Compound, Space group, Case, Functional, Remark, top zone-centre optical mode [cm^-1]
InSc2Al, "P4/mmm, tetragonal", -, BEEF-vdW, "doubtful: differences from other cells or methods may come from unequal k-meshes, smearings or other settings; without LO-TO splitting", 267
HfMg2O4, "C2/m, monoclinic", -, r2SCAN+D3(BJ), without LO-TO splitting, 743
AgZrZn2, P4/mmm, -, PBEsol, without LO-TO splitting, 199
ZnGa2ZrN4, I-4, -, r2SCAN+D3(BJ), without LO-TO splitting, 708
CoIrZrMg, "F-43m, cubic", under biaxial strain of -1.5% in the (110) plane, HSE12, without LO-TO splitting, 337
HfLa2SrO6, "R-3, rhombohedral", -, r2SCAN, without LO-TO splitting, 667
Tl2SiSe3, P-1, -1.6% biaxial strain in the (001) plane, PBEsol, without LO-TO splitting, 446
Cs4SSe, "R-3m, rhombohedral", -, r2SCAN, without LO-TO splitting, 150
AlGaSSe2, "Cc, monoclinic", under biaxial strain of -1.5% in the (001) plane, PET-MAD-S 1.6 (machine-learned potential), without LO-TO splitting, 484
V2S3, "R-3c, rhombohedral", under 4 GPa pressure, r2SCAN, without LO-TO splitting, 450
PtWZr6, "I4/mmm, tetragonal", under 3 GPa pressure, PBEsol, without LO-TO splitting, 206
PH2F3, "Cmcm, orthorhombic", under 1 GPa pressure, HSE06+D3, without LO-TO splitting, 2685